{"compound": "thermal ALD of Rh on Rh(111) from Rh(CH2CHCH2)(CO)2, then O2, then H2", "system": "doses: 10 Pa for 2 s then 100 Pa for 10 s then 100 Pa for 10 s, with 5 s purges", "method": "a mean-field microkinetic model on RPBE//rev-vdW-DF2 (worse than guessing on published processes)", "remark": "this model missed its lab check; depends on steps whose barriers are unknown; the model has no sink for the precursor's carbon, so any that stays limits growth; the window has gaps", "bottom of the ALD process temperature window, scan of 50–400 °C [°C]": 75}